formula & symmetry & case & functional & remark & result \\
\hline
HfNb2WC4 & Cm & - & DFT-PBEsol & - & formation energy from the elements -0.56 eV atom⁻¹ \\
Fe2Pd4Se3S & Cm & - & DFT-PBEsol & - & calculated density 8.971 g/cm3; mean NN distance 2.307 angstrom; lattice constant a 11.80 angstrom; cell parameter along the b axis 4.994 angstrom; unit-cell edge length c 5.799 angstrom; β angle of the conventional unit cell 119.1 deg \\
Nb2S & C2/m & Se on the S site (site 1 of 2), 1 of 12 replaced & optB88-vdW & - & density of states within about 0.4 eV of the Fermi energy 0.592 states/eV per atom \\
InAl3P4 & R3m & Tl substituting for In, 1 in 4 & PET-OMat-S (machine-learned potential) & - & substitutional energy 1.01 eV \\
Ba2Se3S & P1 & neutral Se vacancy (site 2 of 3), calculated in a cell of 36 atoms & DFT-PBEsol & - & calculated widest DOS gap near the Fermi level EF 0.823 eV; calculated HOMO-LUMO energy gap ΔEHL 0.823 eV \\
monoclinic InVO4 & C2/m & C on the O site (site 4 of 5), 1 of 16 replaced & HISS & doubtful: differences from other cells or methods may come from unequal k-meshes, smearings or other settings & largest local spin magnetic moment μ_spin 0.981 μ_B \\
Ag4Al3 & Cm & - & DFT-PBEsol & - & calculated Eg 0.00 eV \\
BaIr2B2 & I4/mmm & (101) facet, 7.4 Å slab & DFT-r2SCAN & - & density of states within about 0.2 eV of the Fermi energy 0.450 states/eV per atom \\
MgZn5SSe5 & Pm & - & GW (G0W0@r2SCAN) & - & calculated widest DOS gap near the Fermi level EF 2.980 eV; calculated HOMO-LUMO energy gap ΔEHL 2.980 eV \\
Ta2N & P-31m & Cr substituting for Ta, 1 in 18 & PET-OMat-S (machine-learned potential) & - & substitutional energy 1.38 eV \\
Na2CaPbCl6 & R3 & Br substituting for Cl (site 2 of 2), 1 in 18 & SOGGA11 & - & calculated widest DOS gap near the Fermi level EF 4.973 eV; calculated HOMO-LUMO energy gap ΔEHL 4.973 eV \\
Ti2ZrMoC4 & R3m & - & DFT-PBEsol & - & lowest zone-centre optic mode frequency (negative when imaginary) 120.7 cm⁻¹ \\